Relaxed structures from a DFT study of these cases:
- an S vacancy with added 2 F near the interface of amorphous HfO2 on monolayer WS2
- an S vacancy near the interface of amorphous HfO2 on monolayer WS2

They can include metastable forms and reference structures, such as a clean host or a free molecule. Learned potentials proposed many of the starting structures, and made any amorphous part.

A periodic cell (F2H8Hf46O96S31W16, charge +2), relaxed in r2SCAN+rVV10:
199
Lattice="12.6808 0 0 0 10.9819 0 0 0 19.6542" pbc="T T T"
S 7.671 1.347 1.549
S 1.288 1.366 1.498
S 4.381 1.362 1.529
S 10.827 1.384 1.525
S 9.237 4.113 1.507
S 12.4 4.102 1.523
S 2.84 4.186 1.474
S 6.044 4.212 1.529
S 10.819 6.846 1.484
S 1.295 6.877 1.506
S 4.432 6.913 1.527
S 7.648 6.886 1.501
S 2.858 9.63 1.489
S 6.066 9.599 1.485
S 9.249 9.63 1.51
S 12.407 9.624 1.482
W 10.837 8.681 3.042
W 6.042 0.289 3.1
W 2.812 0.428 3.069
W 9.281 0.436 3.092
W 12.41 0.46 3.083
W 1.322 3.2 3.095
W 10.808 3.212 3.101
W 7.733 3.282 3.13
W 4.303 3.357 3.067
W 9.233 5.946 3.065
W 2.864 5.971 3.1
W 12.402 5.95 3.069
W 6.044 6.054 3.085
W 1.297 8.701 3.065
W 4.461 8.738 3.082
W 7.642 8.708 3.073
F 5.942 2.263 3.352
F 4.313 1.133 4.361
S 12.408 4.13 4.65
S 7.664 6.899 4.639
S 10.813 6.864 4.615
S 9.269 9.568 4.607
S 12.401 9.593 4.619
S 7.747 1.3 4.706
S 1.3 1.36 4.662
S 10.833 1.369 4.656
S 2.846 4.148 4.71
S 9.264 4.163 4.699
S 6.031 4.31 4.687
S 1.283 6.884 4.652
S 4.45 6.924 4.658
S 2.859 9.62 4.653
S 6.054 9.565 4.704
H 9.109 10.077 6.756
O 2.472 2.018 7.186
H 9.069 3.417 7.212
H 11.123 7.423 7.194
O 12.069 2.566 7.291
O 11.872 10.643 7.251
O 12.067 7.507 7.38
O 9.144 10.813 7.374
H 6.299 5.433 7.461
O 6.723 6.308 7.534
Hf 10.732 1.197 7.629
O 1.596 4.766 7.592
O 3.635 6.631 7.608
O 5.322 3.885 7.781
O 4.305 9.79 7.808
O 8.969 2.788 7.945
O 1.897 9.775 7.946
Hf 3.092 0.519 8.319
O 5.162 1.093 8.256
Hf 1.042 2.854 8.332
Hf 3.597 4.742 8.294
O 10.997 4.978 8.343
Hf 12.64 9.281 8.421
O 7.561 8.977 8.483
Hf 0.094 5.813 8.579
Hf 3.248 8.221 8.642
Hf 6.577 2.59 8.684
Hf 5.969 10.206 8.866
O 1.285 7.514 9.046
O 7.493 0.682 9.266
O 1.023 1.114 9.289
Hf 7.199 7.04 9.272
O 9.108 6.432 9.438
O 10.688 8.837 9.415
Hf 9.086 10.055 9.446
O 10.497 0.69 9.503
O 2.968 3.192 9.566
O 7.467 4.404 9.562
Hf 9.599 4.4 9.637
O 5.289 8.086 9.579
O 0.581 4.256 9.891
O 3.702 5.553 10.163
O 3.153 0.174 10.319
O 0.435 9.699 10.363
O 5.931 2.546 10.54
O 12.183 6.542 10.454
O 11.117 3.184 10.591
O 3.047 8.282 10.771
O 5.779 10.575 10.795
O 8.43 8.538 10.866
O 8.547 2.662 11.037
Hf 10.205 7.348 10.964
O 6.495 6.229 11.103
Hf 1.15 0.525 11.196
Hf 0.876 7.932 11.188
Hf 4.611 6.972 11.322
O 8.866 10.933 11.345
Hf 10.302 1.576 11.368
O 10.251 5.335 11.4
Hf 7.09 1.072 11.454
Hf 2.941 3.983 11.45
Hf 6.842 4.171 11.573
Hf 12.198 4.667 11.649
Hf 4.026 10.193 11.872
O 1.52 5.424 11.965
O 1.784 2.306 12.093
O 11.634 8.266 12.145
O 12.041 0.762 12.237
O 4.88 4.271 12.291
O 5.23 8.606 12.501
O 2.061 10.248 12.499
Hf 8.261 9.302 12.786
O 9.278 7.397 13.01
O 1.507 7.886 13.046
O 4.533 0.642 13.062
O 6.849 2.446 13.064
O 8.189 4.69 13.059
O 3.761 6.56 13.169
O 7.128 10.88 13.205
O 9.804 1.7 13.341
O 12.301 3.574 13.382
O 12.194 6.147 13.649
O 9.956 9.833 13.556
O 2.791 4.021 13.688
Hf 1.797 6.073 13.998
Hf 11.067 7.94 14.078
Hf 11.182 0.361 14.176
Hf 1.334 2.596 14.154
O 6.025 5.964 14.227
Hf 8.536 3.031 14.309
Hf 8.058 6.295 14.416
Hf 5.036 7.764 14.354
O 7.193 8.331 14.42
Hf 1.615 9.457 14.395
Hf 5.894 0.904 14.465
Hf 4.646 4.472 14.456
O 12.256 9.583 14.594
O 1.721 0.551 14.691
O 3.572 9.119 14.854
O 4.801 2.521 15.168
Hf 11.571 4.785 15.176
O 9.998 6.176 15.153
O 0.946 4.566 15.332
O 12.453 1.77 15.385
O 1.409 7.536 15.393
O 10.188 3.281 15.495
O 7.82 4.54 15.55
O 3.438 5.808 15.501
O 7.524 1.802 15.562
O 5.723 10.316 15.7
O 10.187 0.552 15.857
O 9.908 8.731 15.918
O 2.283 2.607 16.134
O 11.995 6.59 16.383
O 5.255 7.811 16.392
O 7.856 6.947 16.509
Hf 7.099 8.918 16.595
Hf 1.291 0.734 16.74
O 5.297 4.516 16.653
O 1.655 9.682 16.666
Hf 3.903 9.522 16.865
Hf 11.229 2.112 17.065
Hf 4.246 2.473 17.129
Hf 10.176 7.117 17.117
O 11.836 4.118 17.183
Hf 0.837 7.742 17.248
O 8.087 10.541 17.235
O 3.351 0.544 17.339
Hf 1.237 4.002 17.3
Hf 7.196 5.091 17.354
Hf 10.268 10.189 17.388
O 12.078 0.142 17.462
Hf 7.759 1.582 17.523
Hf 3.814 6.002 17.46
O 3.085 7.929 17.846
O 1.633 5.938 17.879
O 5.814 1.575 17.973
O 11.616 8.46 17.971
O 0.562 2.24 18.051
O 3.26 4.009 18.105
O 9.751 1.321 18.244
O 7.811 3.464 18.21
O 5.663 9.472 18.177
O 9.193 5.675 18.279
O 8.969 8.505 18.302
H 9.583 4.834 18.547
H 5.856 10.384 18.456
O 5.678 6.163 18.566
H 5.831 7.074 18.85
H 8.849 8.232 19.215

A periodic cell (F2H8Hf46O96S31W16, charge +2), relaxed in r2SCAN+rVV10:
199
Lattice="12.6808 0 0 0 10.9819 0 0 0 19.6542" pbc="T T T"
S 7.869 1.186 1.504
S 11.083 1.185 1.498
S 0.042 3.894 1.549
S 9.497 3.946 1.478
S 6.276 3.982 1.549
S 7.86 6.728 1.532
S 11.082 6.663 1.488
S 9.467 9.425 1.535
S 12.678 9.401 1.526
S 1.597 6.624 1.584
S 6.261 9.47 1.642
S 1.609 1.138 1.689
S 3.181 3.898 1.666
S 4.688 6.718 1.664
S 3.132 9.452 1.725
S 4.624 1.143 1.853
W 7.914 3.049 3.045
W 9.472 5.782 3.042
W 12.597 0.245 3.112
W 9.485 0.29 3.051
W 11.073 3.023 3.057
W 12.645 5.737 3.091
W 6.333 5.803 3.138
W 1.514 8.429 3.149
W 7.872 8.54 3.129
W 11.071 8.488 3.057
W 6.396 0.326 3.171
W 1.551 2.984 3.214
W 4.819 3.078 3.2
W 3.148 5.721 3.212
W 4.708 8.506 3.254
W 3.024 0.195 3.446
F 5.377 1.559 4.486
S 8.001 1.247 4.647
S 11.01 1.208 4.623
S 9.496 3.96 4.604
S 11.038 6.664 4.61
S 9.508 9.43 4.613
S 12.6 3.941 4.671
S 6.424 4.004 4.69
S 1.501 6.604 4.716
S 7.94 6.707 4.666
S 12.596 9.38 4.659
S 1.313 1.183 4.768
S 3.182 3.873 4.773
S 4.762 6.645 4.76
S 3.023 9.199 4.794
S 6.33 9.488 4.752
F 3.706 0.557 5.265
H 9.088 10.087 6.739
O 2.382 2.128 7.222
H 8.994 3.463 7.19
H 11.041 7.489 7.193
O 11.788 10.68 7.228
O 11.974 2.607 7.285
O 9.059 10.839 7.34
H 6.218 5.489 7.446
O 11.985 7.565 7.383
O 6.653 6.359 7.519
Hf 10.642 1.232 7.606
O 1.492 4.825 7.596
O 3.547 6.679 7.59
O 5.239 3.943 7.769
O 4.233 9.833 7.811
O 8.882 2.837 7.925
O 1.821 9.831 7.924
O 5.085 1.149 8.244
Hf 3.024 0.573 8.273
Hf 3.5 4.783 8.27
O 10.923 5.026 8.342
Hf 0.928 2.915 8.361
Hf 12.571 9.342 8.418
O 7.486 9.021 8.485
Hf 0.011 5.881 8.58
Hf 3.173 8.27 8.633
Hf 6.498 2.646 8.664
Hf 5.898 10.26 8.845
O 1.205 7.577 9.042
O 7.422 0.737 9.246
O 0.914 1.16 9.281
Hf 7.119 7.086 9.263
O 9.033 6.487 9.434
O 10.611 8.894 9.413
Hf 9.006 10.102 9.438
O 10.415 0.744 9.483
O 2.873 3.256 9.569
O 7.388 4.463 9.551
Hf 9.52 4.453 9.634
O 5.211 8.127 9.57
O 0.502 4.323 9.906
O 3.619 5.612 10.142
O 3.072 0.229 10.28
O 0.36 9.757 10.362
O 5.856 2.601 10.524
O 12.102 6.604 10.456
O 11.044 3.241 10.588
O 2.97 8.339 10.764
O 5.709 10.629 10.774
O 8.356 8.595 10.867
O 8.474 2.719 11.021
Hf 10.127 7.407 10.964
O 6.418 6.282 11.099
Hf 1.077 0.586 11.187
Hf 0.799 7.99 11.188
O 8.789 0.008 11.334
Hf 4.532 7.021 11.314
Hf 7.013 1.128 11.441
Hf 10.227 1.628 11.356
Hf 2.856 4.052 11.448
O 10.169 5.39 11.397
Hf 6.76 4.226 11.564
Hf 12.115 4.733 11.658
Hf 3.951 10.25 11.84
O 1.44 5.495 11.966
O 1.706 2.368 12.089
O 11.556 8.326 12.146
O 11.965 0.818 12.229
O 4.798 4.335 12.281
O 5.145 8.665 12.489
O 1.994 10.313 12.49
Hf 8.186 9.362 12.786
O 4.462 0.694 13.039
O 6.772 2.503 13.05
O 9.203 7.457 13.01
O 1.431 7.952 13.045
O 8.107 4.746 13.051
O 3.682 6.619 13.167
O 7.051 10.94 13.196
O 9.729 1.761 13.329
O 12.223 3.633 13.384
O 12.113 6.205 13.642
O 9.881 9.896 13.554
O 2.71 4.086 13.685
Hf 1.721 6.138 14
Hf 10.993 8.001 14.082
Hf 11.107 0.424 14.171
Hf 1.257 2.66 14.154
O 5.944 6.027 14.222
Hf 8.456 3.089 14.301
Hf 4.959 7.831 14.348
Hf 7.978 6.354 14.408
O 7.113 8.391 14.413
Hf 1.544 9.524 14.39
Hf 5.81 0.961 14.455
Hf 4.567 4.537 14.455
O 12.183 9.647 14.591
O 1.645 0.617 14.686
O 3.497 9.184 14.86
O 9.914 6.231 15.15
O 4.717 2.58 15.159
Hf 11.491 4.847 15.174
O 0.867 4.633 15.334
O 12.374 1.833 15.383
O 1.334 7.603 15.39
O 10.109 3.34 15.489
O 7.736 4.596 15.54
O 3.36 5.872 15.501
O 7.44 1.862 15.554
O 5.646 10.385 15.708
O 10.106 0.617 15.852
O 9.822 8.793 15.913
O 2.201 2.673 16.135
O 11.907 6.674 16.363
O 5.181 7.877 16.387
O 7.778 7 16.497
O 5.216 4.573 16.647
Hf 7.024 8.974 16.604
Hf 1.214 0.797 16.739
O 1.58 9.747 16.665
Hf 3.833 9.588 16.872
Hf 11.15 2.175 17.064
Hf 4.165 2.546 17.126
Hf 10.085 7.178 17.113
O 11.754 4.186 17.181
Hf 0.754 7.813 17.243
O 8.006 10.611 17.226
O 3.277 0.611 17.334
Hf 1.156 4.066 17.306
Hf 7.12 5.15 17.348
O 11.997 0.201 17.449
Hf 10.181 10.254 17.385
Hf 7.673 1.645 17.517
Hf 3.732 6.066 17.462
O 3.007 7.992 17.846
O 1.539 6.011 17.866
O 5.734 1.662 17.981
O 0.475 2.299 18.048
O 11.517 8.522 17.973
O 3.172 4.084 18.101
O 9.674 1.375 18.244
O 7.749 3.525 18.2
O 5.594 9.503 18.192
O 9.107 5.739 18.277
O 8.852 8.568 18.277
H 5.795 10.387 18.539
H 9.487 4.909 18.588
O 5.603 6.212 18.559
H 5.754 7.111 18.882
H 8.719 8.33 19.199

A periodic cell (F2H8Hf46O96S31W16, charge +2), relaxed in r2SCAN+rVV10:
199
Lattice="12.6808 0 0 0 10.9819 0 0 0 19.6542" pbc="T T T"
S 11.127 1.346 1.445
S 11.12 6.818 1.442
S 1.626 1.343 1.487
S 0.034 4.105 1.458
S 9.49 4.055 1.486
S 7.898 6.791 1.52
S 1.641 6.87 1.519
S 0.073 9.57 1.46
S 9.536 9.569 1.484
S 7.89 1.307 1.598
S 3.211 4.134 1.564
S 6.296 4.069 1.589
S 4.777 6.88 1.634
S 3.241 9.628 1.599
S 6.362 9.614 1.677
S 4.852 1.305 1.812
W 0.009 0.423 3.019
W 9.587 0.424 3.029
W 11.122 3.181 3.015
W 0.021 5.931 3.028
W 9.535 5.901 3.022
W 11.151 8.653 3.001
W 3.087 0.486 3.148
W 1.585 3.189 3.061
W 7.945 3.165 3.107
W 6.354 5.888 3.148
W 3.168 5.961 3.138
W 7.984 8.601 3.089
W 1.63 8.689 3.094
W 4.685 3.229 3.172
W 4.789 8.669 3.213
W 6.479 0.37 3.369
F 4.117 1.7 4.455
S 1.479 1.374 4.631
S 11.139 1.355 4.577
S 9.572 4.101 4.606
S 12.672 4.113 4.591
S 8.005 6.775 4.649
S 11.115 6.831 4.56
S 9.607 9.549 4.575
S 0.008 9.583 4.591
S 8.19 1.378 4.671
S 6.35 4.039 4.704
S 3.099 4.151 4.69
S 4.772 6.81 4.729
S 1.557 6.863 4.655
S 6.488 9.389 4.744
S 3.175 9.636 4.711
F 5.847 0.779 5.198
H 9.081 10.066 6.741
O 2.365 2.036 7.19
H 9.005 3.43 7.2
H 11.044 7.442 7.184
O 11.778 10.648 7.233
O 11.965 2.586 7.301
H 6.218 5.458 7.436
O 11.985 7.524 7.388
O 9.056 10.81 7.353
O 6.646 6.33 7.52
Hf 10.638 1.203 7.623
O 1.494 4.784 7.597
O 3.542 6.654 7.588
O 5.226 3.909 7.77
O 4.208 9.812 7.827
O 8.893 2.804 7.935
O 1.805 9.793 7.952
Hf 2.998 0.538 8.331
O 5.05 1.118 8.292
Hf 0.935 2.874 8.343
Hf 3.498 4.763 8.271
O 10.912 4.997 8.352
Hf 12.552 9.301 8.42
O 7.469 8.989 8.491
Hf 0.005 5.836 8.587
Hf 3.158 8.234 8.643
Hf 6.473 2.604 8.67
Hf 5.88 10.229 8.858
O 1.194 7.534 9.053
O 7.405 0.7 9.253
O 0.92 1.132 9.296
Hf 7.104 7.056 9.265
O 9.013 6.443 9.441
O 10.595 8.852 9.415
Hf 8.993 10.065 9.442
O 10.408 0.704 9.495
O 2.876 3.204 9.549
O 7.375 4.41 9.556
Hf 9.507 4.412 9.636
O 5.193 8.09 9.576
O 0.499 4.273 9.906
O 3.593 5.574 10.144
O 3.051 0.195 10.329
O 0.338 9.717 10.367
O 5.842 2.561 10.535
O 12.091 6.56 10.462
O 11.028 3.198 10.594
O 2.956 8.299 10.776
O 5.687 10.589 10.79
O 8.34 8.553 10.87
O 8.459 2.676 11.04
Hf 10.111 7.362 10.967
O 6.401 6.238 11.095
Hf 1.055 0.539 11.203
Hf 0.782 7.952 11.195
Hf 4.516 6.975 11.321
O 8.773 10.949 11.339
Hf 10.21 1.588 11.368
Hf 2.833 4.002 11.438
O 10.157 5.347 11.401
Hf 6.998 1.088 11.45
Hf 6.745 4.185 11.567
Hf 12.102 4.686 11.658
Hf 3.934 10.199 11.868
O 1.424 5.446 11.97
O 1.685 2.325 12.092
O 11.946 0.774 12.246
O 11.537 8.282 12.152
O 4.774 4.298 12.275
O 5.139 8.613 12.498
O 1.968 10.259 12.504
Hf 8.165 9.315 12.79
O 9.183 7.41 13.013
O 4.436 0.64 13.07
O 6.747 2.461 13.061
O 8.092 4.702 13.056
O 1.409 7.902 13.054
O 3.662 6.577 13.171
O 7.034 10.896 13.204
O 9.709 1.711 13.342
O 12.204 3.589 13.388
O 12.095 6.16 13.65
O 9.859 9.848 13.562
O 2.693 4.037 13.684
Hf 1.703 6.089 14.003
Hf 10.972 7.954 14.085
Hf 11.086 0.374 14.184
Hf 1.236 2.613 14.159
O 5.927 5.977 14.221
Hf 8.437 3.043 14.306
Hf 7.96 6.307 14.414
Hf 4.941 7.778 14.356
O 7.096 8.344 14.423
Hf 1.524 9.473 14.403
Hf 5.797 0.911 14.47
Hf 4.549 4.484 14.451
O 12.161 9.596 14.602
O 1.62 0.567 14.694
O 3.482 9.138 14.866
O 4.7 2.532 15.162
Hf 11.472 4.8 15.179
O 9.898 6.188 15.156
O 0.849 4.583 15.337
O 12.353 1.787 15.39
O 1.319 7.551 15.4
O 10.09 3.295 15.495
O 7.718 4.55 15.544
O 3.344 5.821 15.501
O 7.426 1.814 15.562
O 5.631 10.337 15.728
O 10.087 0.568 15.866
O 9.797 8.748 15.927
O 2.18 2.623 16.139
O 11.891 6.622 16.375
O 5.164 7.825 16.393
O 7.759 6.949 16.506
O 5.199 4.523 16.648
Hf 7.012 8.922 16.614
Hf 1.196 0.749 16.746
O 1.563 9.698 16.674
Hf 3.819 9.539 16.88
Hf 11.13 2.128 17.071
Hf 4.147 2.496 17.127
Hf 10.069 7.131 17.121
O 11.735 4.137 17.186
O 7.989 10.56 17.243
O 3.258 0.562 17.342
Hf 1.136 4.018 17.31
Hf 0.738 7.763 17.251
Hf 7.102 5.098 17.353
Hf 10.164 10.205 17.402
O 11.98 0.154 17.459
Hf 7.656 1.595 17.525
Hf 3.715 6.015 17.461
O 2.991 7.941 17.849
O 1.525 5.96 17.875
O 5.716 1.617 17.98
O 11.502 8.477 17.979
O 0.458 2.252 18.056
O 3.154 4.03 18.102
O 7.74 3.476 18.201
O 5.582 9.433 18.211
O 9.656 1.325 18.256
O 9.09 5.691 18.282
O 8.836 8.514 18.294
H 9.469 4.857 18.584
O 5.58 6.157 18.564
H 5.79 10.309 18.571
H 5.73 7.062 18.87
H 8.689 8.257 19.209

A periodic cell (F2H8Hf46O96S31W16), relaxed in r2SCAN+rVV10:
199
Lattice="12.6808 0 0 0 10.9819 0 0 0 19.6542" pbc="T T T"
S 3.974 1.442 1.4
S 2.378 4.181 1.422
S 5.567 4.198 1.434
S 0.789 6.909 1.427
S 3.979 6.937 1.437
S 2.364 9.69 1.399
S 0.781 1.409 1.457
S 7.167 1.428 1.485
S 8.739 4.178 1.529
S 11.886 4.158 1.493
S 7.164 6.947 1.495
S 10.304 6.913 1.502
S 5.574 9.706 1.463
S 8.708 9.717 1.526
S 11.862 9.699 1.457
S 10.311 1.444 1.561
W 3.97 3.283 2.945
W 2.385 0.519 2.966
W 5.544 0.539 2.994
W 0.829 3.244 3.031
W 7.117 3.263 3.049
W 2.392 6.008 2.992
W 5.554 6.021 3.019
W 11.914 6.006 3.037
W 0.795 8.748 2.975
W 3.957 8.79 2.99
W 10.313 8.755 3.043
W 8.714 0.536 3.108
W 11.92 0.512 3.078
W 10.323 3.275 3.105
W 8.718 6.019 3.075
W 7.111 8.771 3.054
F 3.977 1.5 4.15
S 2.361 9.678 4.528
S 0.887 1.416 4.602
S 7.065 1.444 4.629
S 2.431 4.165 4.562
S 5.501 4.172 4.572
S 8.696 4.187 4.643
S 11.95 4.191 4.623
S 0.838 6.931 4.564
S 7.107 6.941 4.614
S 10.327 6.924 4.615
S 3.958 6.954 4.558
S 8.708 9.644 4.605
S 11.923 9.631 4.58
S 5.499 9.722 4.59
S 10.335 1.432 4.667
F 3.49 0.32 6.141
H 9.02 10.067 6.739
H 11.258 7.507 7.114
H 9.12 3.411 7.198
O 12.038 10.671 7.222
O 12.181 2.544 7.294
O 2.793 2.482 7.402
O 12.189 7.551 7.364
O 9.302 10.726 7.379
H 6.399 5.405 7.485
Hf 10.837 1.177 7.563
O 1.618 4.831 7.632
O 6.891 6.246 7.555
O 3.763 6.493 7.706
O 5.482 3.847 7.835
O 9.047 2.775 7.929
O 2.052 9.716 7.922
O 4.489 9.688 7.891
Hf 3.272 0.561 8.08
O 5.345 1.063 8.254
Hf 3.668 4.547 8.29
O 11.096 4.965 8.332
Hf 1.108 2.911 8.403
Hf 0.142 9.319 8.39
O 7.709 8.93 8.504
Hf 0.174 5.86 8.579
Hf 3.386 8.157 8.633
Hf 6.748 2.564 8.686
Hf 6.12 10.17 8.879
O 1.39 7.524 9.07
O 1.203 1.072 9.165
O 7.66 0.653 9.281
Hf 7.342 6.976 9.289
O 10.843 8.816 9.444
Hf 9.243 10.016 9.438
O 10.624 0.689 9.456
O 9.266 6.422 9.463
O 7.62 4.408 9.588
Hf 9.742 4.382 9.649
O 5.463 8.009 9.616
O 3.013 3.193 9.745
O 0.64 4.288 9.895
O 3.316 0.115 10.231
O 3.904 5.465 10.207
O 0.566 9.732 10.35
O 12.324 6.548 10.505
O 6.101 2.52 10.552
O 11.262 3.167 10.601
O 3.192 8.247 10.755
O 5.956 10.534 10.81
O 8.581 8.516 10.888
O 8.711 2.638 11.03
Hf 10.357 7.336 10.979
Hf 1.377 0.539 11.1
O 6.662 6.191 11.161
Hf 1.008 7.975 11.179
Hf 10.481 1.536 11.343
Hf 4.769 6.933 11.293
O 9.044 10.903 11.347
Hf 7.268 1.039 11.439
O 10.392 5.315 11.415
Hf 3.152 3.988 11.546
Hf 7.014 4.135 11.594
Hf 12.34 4.661 11.669
Hf 4.163 10.168 11.805
O 1.662 5.359 12.008
O 1.946 2.272 12.129
O 12.218 0.749 12.203
O 11.783 8.281 12.166
O 5.091 4.195 12.383
O 5.343 8.579 12.505
O 2.197 10.23 12.456
Hf 8.421 9.28 12.79
O 4.669 0.606 13.036
O 9.44 7.375 13.033
O 1.681 7.856 13.029
O 7.036 2.398 13.069
O 8.357 4.661 13.088
O 3.919 6.485 13.159
O 7.28 10.846 13.196
O 9.97 1.685 13.324
O 12.447 3.554 13.405
O 10.107 9.818 13.573
O 12.341 6.134 13.668
O 2.956 3.987 13.75
Hf 1.948 6.05 14.006
Hf 11.351 0.349 14.147
Hf 11.227 7.93 14.09
Hf 1.488 2.564 14.151
Hf 8.702 2.994 14.317
O 6.191 5.945 14.267
Hf 5.162 7.721 14.331
Hf 6.03 0.884 14.425
Hf 8.223 6.275 14.434
O 7.341 8.304 14.414
Hf 1.772 9.441 14.365
Hf 4.814 4.454 14.498
O 12.423 9.579 14.579
O 1.9 0.524 14.685
O 3.712 9.078 14.852
O 4.965 2.489 15.179
Hf 11.729 4.76 15.193
O 10.158 6.152 15.178
O 1.103 4.547 15.348
O 12.618 1.729 15.38
O 1.524 7.523 15.375
O 10.35 3.246 15.502
O 3.597 5.819 15.514
O 7.684 1.757 15.558
O 7.987 4.521 15.565
O 5.859 10.304 15.672
O 10.361 0.514 15.84
O 10.125 8.691 15.919
O 2.444 2.575 16.139
O 12.165 6.517 16.435
O 5.394 7.793 16.374
O 8.026 6.96 16.549
Hf 7.205 8.902 16.553
Hf 1.454 0.702 16.733
O 5.456 4.49 16.657
O 1.818 9.656 16.654
Hf 4.045 9.493 16.853
Hf 11.391 2.071 17.058
Hf 4.403 2.431 17.136
Hf 10.364 7.094 17.143
O 11.999 4.066 17.191
O 8.253 10.46 17.234
O 3.506 0.512 17.34
Hf 1.402 3.967 17.309
Hf 1.018 7.709 17.255
Hf 7.364 5.064 17.366
Hf 10.456 10.151 17.383
O 12.249 0.116 17.465
Hf 7.909 1.518 17.511
Hf 3.968 5.971 17.479
O 3.231 7.904 17.835
O 1.81 5.9 17.892
O 5.966 1.516 17.962
O 0.732 2.203 18.046
O 11.854 8.439 17.954
O 3.428 3.97 18.104
O 5.813 9.436 18.146
O 9.902 1.278 18.214
O 7.94 3.406 18.18
O 9.361 5.613 18.247
O 9.316 8.509 18.411
H 6.005 10.328 18.478
H 9.759 4.796 18.57
O 5.823 6.134 18.552
H 5.995 7.019 18.901
H 9.461 8.268 19.331
